Calculated properties

| crystal | system | functional | interatomic distance across the newly formed Ru–Cl bond in the relaxed product [Å] |
|---|---|---|---|
| Si(100)-(2×1), with one Cl on each dimer atom | reaction Ru(dmbd)(CO)3 → Ru(dmbd)(CO)2* + CO (Ru(dmbd)(CO)3 = tricarbonyl(2,3-dimethylbutadiene)ruthenium), 1.18 nm² cell | r2SCAN+rVV10 | 2.71 |